DFT results

rhombohedral Ni$_{3}$Ca (space group R-3m, No. 166) by r2SCAN+rVV10 → second-largest principal plasma energy ħω_p as a fraction of the largest 1, total solar absorptance of a smooth, flat surface 38 %, visible light transmittance of a film 10 nm thick 26 %, plasmonic figure of merit −ε′/ε″ at 633 nm 0.32, optical reflectance for 633 nm light 60 %, polarization-dependent reflectance difference (633 nm) 6 points
trigonal Mo$_{2}$C (space group P-31m, No. 162) by r²SCAN → second-largest principal plasma energy ħω_p as a fraction of the largest 1, total solar absorptance of a smooth, flat surface 38 %, visible light transmittance of a film 10 nm thick 18 %, plasmonic figure of merit −ε′/ε″ at 633 nm 0.00, optical reflectance for 633 nm light 57 %, polarization-dependent reflectance difference (633 nm) 4 points
shandite-type Sn$_{2}$Co$_{3}$S$_{2}$ by r²SCAN (remark: only rough, in a semimetal) → second-largest principal plasma energy ħω_p as a fraction of the largest 1
hexagonal PbPdCa (space group P-62m, No. 189) by r²SCAN → second-largest principal plasma energy ħω_p as a fraction of the largest 0.78, total solar absorptance of a smooth, flat surface 43 %, visible light transmittance of a film 10 nm thick 24 %, plasmonic figure of merit −ε′/ε″ at 300 nm 0.1733, optical reflectance for 300 nm light 43 %, polarization-dependent reflectance difference (300 nm) 5 points